First-principles data

1. KHg2InBr8 (space group P-1): r2SCAN+rVV10 V_zz(K) -1.41 ×10²¹ V/m², asymmetry parameter of the electric field gradient at K 0.54, unsigned quadrupole coupling constant (QCC) of K 2.05 MHz, highest zero-field quadrupole resonance frequency of the K nuclei 1.08 MHz, V_zz(In) -10.9 ×10²¹ V/m², asymmetry parameter of the electric field gradient at In 0.06
2. C14H10AgN5O3S2 (space group P2/c): r2SCAN+rVV10 V_zz(Ag) -19.9 ×10²¹ V/m², asymmetry parameter of the electric field gradient at Ag 0.62, V_zz(S) 17.6 ×10²¹ V/m², asymmetry parameter of the electric field gradient at S 0.80, unsigned quadrupole coupling constant (QCC) of S 29.6 MHz, highest zero-field quadrupole resonance frequency of the S nuclei 16.3 MHz
3. Au2BiSb2 (space group R-3m): r2SCAN+rVV10 V_zz(Bi) 39.4 ×10²¹ V/m², asymmetry parameter of the electric field gradient at Bi 0.00, unsigned quadrupole coupling constant (QCC) of Bi 402 MHz, highest zero-field quadrupole resonance frequency of the Bi nuclei 67.0 MHz, V_zz(Sb) 12.5 ×10²¹ V/m², asymmetry parameter of the electric field gradient at Sb 0.00
4. GaSnIrS2 (space group Cm): r²SCAN V_zz(Ga) -14.6 ×10²¹ V/m², asymmetry parameter of the electric field gradient at Ga 0.06, unsigned quadrupole coupling constant (QCC) of Ga 60.2 MHz, highest zero-field quadrupole resonance frequency of the Ga nuclei 30.1 MHz, V_zz(Sn) -32.5 ×10²¹ V/m², asymmetry parameter of the electric field gradient at Sn 0.77
5. Cs3Ca2Br4Cl3 (space group Immm): r2SCAN+rVV10 V_zz(Ca) 0.84 ×10²¹ V/m², asymmetry parameter of the electric field gradient at Ca 0.38, unsigned quadrupole coupling constant (QCC) of Ca 0.832 MHz, highest zero-field quadrupole resonance frequency of the Ca nuclei 0.176 MHz
6. CdBiSb (space group C2): r2SCAN+rVV10 V_zz(Sb) -14.5 ×10²¹ V/m², asymmetry parameter of the electric field gradient at Sb 0.77, unsigned quadrupole coupling constant (QCC) of Sb 190 MHz, highest zero-field quadrupole resonance frequency of the Sb nuclei 52.2 MHz
7. Y8Pd2Pt (space group C2/m): r²SCAN V_zz(Pd) -9.97 ×10²¹ V/m², asymmetry parameter of the electric field gradient at Pd 0.58, unsigned quadrupole coupling constant (QCC) of Pd 159 MHz, highest zero-field quadrupole resonance frequency of the Pd nuclei 45.2 MHz
8. FrPuO4 (space group P4/mmm): r2SCAN+U V_zz(Fr) -1.78 ×10²¹ V/m², asymmetry parameter of the electric field gradient at Fr 0.00
9. ZnGaAlTe3Se (space group P1): r2SCAN+rVV10 V_zz(Zn) 0.57 ×10²¹ V/m², asymmetry parameter of the electric field gradient at Zn 0.81, unsigned quadrupole coupling constant (QCC) of Zn 1.68 MHz, highest zero-field quadrupole resonance frequency of the Zn nuclei 0.459 MHz, V_zz(Ga) -0.55 ×10²¹ V/m², asymmetry parameter of the electric field gradient at Ga 0.72
10. Y2Ir2Si (space group C2/c): r²SCAN V_zz(Y) 9.21 ×10²¹ V/m², asymmetry parameter of the electric field gradient at Y 0.90, V_zz(Si) -2.77 ×10²¹ V/m², asymmetry parameter of the electric field gradient at Si 0.23
11. VNi (space group Pmma): r²SCAN V_zz(V) -0.99 ×10²¹ V/m², asymmetry parameter of the electric field gradient at V 0.68, unsigned quadrupole coupling constant (QCC) of V 1.25 MHz, highest zero-field quadrupole resonance frequency of the V nuclei 0.254 MHz, V_zz(Ni) -0.76 ×10²¹ V/m², asymmetry parameter of the electric field gradient at Ni 0.91
12. CsRbSrI4 (space group I4mm): r2SCAN+rVV10 V_zz(Cs) -3.37 ×10²¹ V/m², asymmetry parameter of the electric field gradient at Cs 0.00, unsigned quadrupole coupling constant (QCC) of Cs 0.280 MHz, highest zero-field quadrupole resonance frequency of the Cs nuclei 0.060 MHz, V_zz(Rb) -1.67 ×10²¹ V/m², asymmetry parameter of the electric field gradient at Rb 0.00
13. Ta5Nb4Al (space group C2/m): r²SCAN V_zz(Al) -0.61 ×10²¹ V/m², asymmetry parameter of the electric field gradient at Al 0.96, unsigned quadrupole coupling constant (QCC) of Al 2.15 MHz, highest zero-field quadrupole resonance frequency of the Al nuclei 0.571 MHz
14. Co2TiGe (space group P63/mmc): r²SCAN V_zz(Co) -2.02 ×10²¹ V/m², asymmetry parameter of the electric field gradient at Co 0.43, unsigned quadrupole coupling constant (QCC) of Co 20.5 MHz, highest zero-field quadrupole resonance frequency of the Co nuclei 4.30 MHz, V_zz(Ti) -1.39 ×10²¹ V/m², asymmetry parameter of the electric field gradient at Ti 0.19
15. BaZn3ScGaO7 (space group P6_3mc): r²SCAN V_zz(Ga) 1.93 ×10²¹ V/m², asymmetry parameter of the electric field gradient at Ga 0.00, unsigned quadrupole coupling constant (QCC) of Ga 7.99 MHz, highest zero-field quadrupole resonance frequency of the Ga nuclei 4.00 MHz
16. La2Ni2Ru (space group C2/c): r²SCAN V_zz(La) 11.6 ×10²¹ V/m², asymmetry parameter of the electric field gradient at La 0.42, unsigned quadrupole coupling constant (QCC) of La 57.6 MHz, highest zero-field quadrupole resonance frequency of the La nuclei 12.1 MHz, V_zz(Ni) -3.53 ×10²¹ V/m², asymmetry parameter of the electric field gradient at Ni 0.77